## FeCo<sub>3</sub>Zn<sub>4</sub> (P4/mmm), +3% (001) biaxial strain, out-of-plane dimension fixed
r2SCAN results
remark: doubtful
strain-induced change in total energy: 19.39 meV atom⁻¹

## Y2Ni2Zn (Immm), +1.5% shear strain between [100] and [010]
PET-OMat-S (machine-learned potential) results
strain-induced change in total energy: 0.653 meV atom⁻¹
τ: 0.761 GPa

## Bi<sub>3</sub>SbSe<sub>2</sub>Te<sub>4</sub> (Pm), +2% (010) biaxial strain, out-of-plane dimension fixed
r2SCAN+D3(BJ) results
strain-induced change in total energy: 5.104 meV atom⁻¹
⟨σ<sub>∥</sub>⟩ (tension positive): 1.189 GPa

## ordered In<sub>0.75</sub>Ga<sub>0.25</sub>Se<sub>0.75</sub>S<sub>0.25</sub> (Cm), -2% (100) biaxial strain
MACE-MPA-0+D3(BJ) (machine-learned potential) results
strain-induced change in total energy: 7.364 meV atom⁻¹
⟨σ<sub>∥</sub>⟩ (tension positive): -2.184 GPa

## Co<sub>2</sub>Ni<sub>3</sub>Cu<sub>2</sub>Al<sub>7</sub> (Amm2), -1% (010) biaxial strain
MACE-MPA-0 (machine-learned potential) results
strain-induced change in total energy: 2.573 meV atom⁻¹
⟨σ<sub>∥</sub>⟩ (tension positive): -3.486 GPa

## rhombohedral Bi (R-3m), +0.75% shear strain between [1-100] and [11-20]
PBEsol results
strain-induced change in total energy: 0.125 meV atom⁻¹
τ: 0.169 GPa

## rock-salt ScN (Fm-3m), +0.75% biaxial strain in the (110) plane
r2SCAN results
strain-induced change in total energy: 1.974 meV atom⁻¹
⟨σ<sub>∥</sub>⟩ (tension positive): 3.657 GPa

## FeB-type MnB, +1.5% (010) biaxial strain
SevenNet-0 (machine-learned potential) results
strain-induced change in total energy: 3.332 meV atom⁻¹
⟨σ<sub>∥</sub>⟩ (tension positive): 4.262 GPa

## tetragonal SrSnO<sub>3</sub> (I4/mcm), +3% (001) biaxial strain, out-of-plane dimension fixed
SevenNet-0 (machine-learned potential) results
strain-induced change in total energy: 22.18 meV atom⁻¹
⟨σ<sub>∥</sub>⟩ (tension positive): 8.121 GPa

## RuIrO4 (Pmn21), +1.2% biaxial strain in the (001) plane
r2SCAN results
strain-induced change in total energy: 3.076 meV atom⁻¹
⟨σ<sub>∥</sub>⟩ (tension positive): 3.943 GPa

## ordered Ba<sub>0.5</sub>Ca<sub>0.5</sub>TiO<sub>3</sub> (Amm2), +1.5% (010) biaxial strain
MACE-MPA-0 (machine-learned potential) results
strain-induced change in total energy: 4.494 meV atom⁻¹
⟨σ<sub>∥</sub>⟩ (tension positive): 3.642 GPa

## orpiment (As<sub>2</sub>S<sub>3</sub>), +1% (010) biaxial strain
PET-OMat-S+D3(BJ) (machine-learned potential) results
strain-induced change in total energy: 1.187 meV atom⁻¹
⟨σ<sub>∥</sub>⟩ (tension positive): 0.831 GPa

## Ge<sub>3</sub>As<sub>2</sub>Sb (C2/m), +3% (001) biaxial strain, out-of-plane dimension fixed
optPBE-vdW results
strain-induced change in total energy: 12.71 meV atom⁻¹
⟨σ<sub>∥</sub>⟩ (tension positive): 2.412 GPa

## Ba<sub>4</sub>Pt (Pm-3m), +1.5% (001) biaxial strain, out-of-plane dimension fixed
PET-MAD-S 1.6 (machine-learned potential) results
strain-induced change in total energy: 2.871 meV atom⁻¹
⟨σ<sub>∥</sub>⟩ (tension positive): 0.592 GPa

## Au<sub>2</sub>ZnSiSe<sub>4</sub> (Pmn2<sub>1</sub>), -3% axial strain in the [001] direction
PBEsol results
strain-induced change in total energy: 3.646 meV atom⁻¹
uniaxial stress (+ tensile, − compressive): -1.680 GPa

## SrB<sub>2</sub>PtO<sub>6</sub> (R-3), -3.6% (0001) biaxial strain
PBEsol results
remark: doubtful: two programs disagree under PBEsol
strain-induced change in total energy: 21.09 meV atom⁻¹